Calculated properties

CoSn(BO3)2 (R-3)
functional: GW (G0W0 from r2SCAN)
calculated direct band gap: 4.51 eV
calculated band gap with SOC: 4.28 eV
magnitude of the valence-band-edge exchange splitting: 0.88 eV
CBM splitting between the two spin channels: 0.17 eV
quasiparticle renormalization factor Z at the VBM: 0.72
Z(CBM): 0.83

MgBrCl (C2/m)
functional: r2SCAN+rVV10 shifted to the HSE06 gap
589 nm index of refraction with vibration direction approximately normal to (100): 1.79
589 nm refractive index for polarization 6° off the c-axis: 1.81
refractive index nb at 589 nm: 1.81

Hf3Fe2Au (P4/mmm)
functional: DFT (r2SCAN)
ωp: 3.98 eV
root mean square (RMS) electron velocity on the Fermi surface: 4.49 ×10⁵ m/s
figure of merit ρ0λ: 15.3 ×10⁻¹⁶ Ω m²
minimum plasma energy ħω_p: 1.59 eV
ωp,max: 4.75 eV
ρλ along the most favorable axis: 10.9 ×10⁻¹⁶ Ω m²

Th(SO4)(TeO3) (P21/c)
functional: r2SCAN+rVV10
minimum S–O interatomic distance: 1.45 Å
minimum Te–O interatomic distance: 1.85 Å
minimum Th–O interatomic distance: 2.20 Å

Fe15GaGe4 (P4/mmm)
functional: DFT (r2SCAN)
Ga local moment: -0.17 μ_B

AgGeO(AsO4) (C2/c)
functional: hybrid DFT (HSE06)
calculated direct band gap: 2.50 eV
calculated band gap with SOC: 2.30 eV

Co2Fe3P6TeO24 (P1)
functional: r2SCAN+U
number of 3d electrons per cobalt atom in filled states: 7.1
occupied Co 3d band center relative to the valence band maximum: -3.23 eV
number of 3d electrons per iron atom in filled states: 5.6
occupied Fe 3d band center relative to the valence band maximum: -6.43 eV
number of 3p electrons per phosphorus atom in filled states: 1.0
occupied P 3p band center relative to the valence band maximum: -5.94 eV

Y6Ge2AsSe3 (C2/m)
functional: r2SCAN+rVV10
ρλ figure of merit along the worst transport axis: 47.2 ×10⁻¹⁶ Ω m²